Calculated properties

formula; symmetry; system; method; result
CoAlBO₄; No. 62; double counting: following, bands: pbesol, kelvin: 600; PBEsol+DMFT at 600 K, paramagnetic; "paramagnet's largest lasting local moment along one axis by DMFT 2.89 μB; largest instantaneous local moment along one axis by DMFT 2.91 μB"
Cu3GeSi2O9; P21/m; -; r2SCAN+DMFT at 600 K, paramagnetic; paramagnet's largest lasting local moment along one axis by DMFT 0.88 μB
Li₄NiCuN₂; No. 164; double counting: fixed, bands: r2scan, kelvin: 600; r2SCAN+DMFT at 600 K with a fixed double counting, paramagnetic; "paramagnet's largest lasting local moment along one axis by DMFT 0.77 μB; largest instantaneous local moment along one axis by DMFT 1.08 μB"
Cr12O17; C2; u: 4.7, double counting: following, bands: r2scan, kelvin: 600; r2SCAN+DMFT at 600 K with U = 4.7 eV, paramagnetic; paramagnet's largest lasting local moment along one axis by DMFT 3.04 μB
orthorhombic lanthanum titanium trioxide; No. 62; -; r2SCAN+DMFT at 600 K, paramagnetic; paramagnet's largest lasting local moment along one axis by DMFT 0.89 μB
ordered MoOBr₀.₅Cl₂.₅; No. 4; double counting: following, bands: pbesol, kelvin: 600; PBEsol+DMFT at 600 K, paramagnetic; "paramagnet's largest lasting local moment along one axis by DMFT 0.88 μB; largest instantaneous local moment along one axis by DMFT 1.73 μB"
black dioptase (CuSiO3); R-3; double counting: following, bands: r2scan, kelvin: 600; r2SCAN+DMFT at 600 K, paramagnetic; "paramagnet's largest lasting local moment along one axis by DMFT 0.85 μB; largest instantaneous local moment along one axis by DMFT 0.93 μB"
L21 Ru₂CrSi; -; double counting: fixed, bands: r2scan, kelvin: 600; r2SCAN+DMFT at 600 K with a fixed double counting, paramagnetic; "paramagnet's largest lasting local moment along one axis by DMFT 2.29 μB; largest instantaneous local moment along one axis by DMFT 2.75 μB"
MnZn₂As₂; No. 164; double counting: fixed, bands: r2scan, kelvin: 600; r2SCAN+DMFT at 600 K with a fixed double counting, paramagnetic; "paramagnet's largest lasting local moment along one axis by DMFT 4.42 μB; largest instantaneous local moment along one axis by DMFT 4.47 μB"
MgNiBO₄; No. 62; double counting: following, bands: r2scan, kelvin: 600; r2SCAN+DMFT at 600 K, paramagnetic; paramagnet's largest lasting local moment along one axis by DMFT 0.97 μB
Mo2O3; Ia-3; double counting: following, bands: r2scan, kelvin: 600; r2SCAN+DMFT at 600 K, paramagnetic; "paramagnet's largest lasting local moment along one axis by DMFT 2.71 μB; largest instantaneous local moment along one axis by DMFT 2.88 μB"
Cu2SiO4; I41/amd; double counting: following, bands: r2scan, kelvin: 600; r2SCAN+DMFT at 600 K, paramagnetic; "paramagnet's largest lasting local moment along one axis by DMFT 0.87 μB; largest instantaneous local moment along one axis by DMFT 0.94 μB"
V₂B₂O₅; No. 2; double counting: following, bands: r2scan, kelvin: 600; r2SCAN+DMFT at 600 K, paramagnetic; paramagnet's largest lasting local moment along one axis by DMFT 2.95 μB